DFT results

r²SCAN run on ordered Sn0.75Ge0.25O2 (space group No. 65) finished: bulk modulus = 216 GPa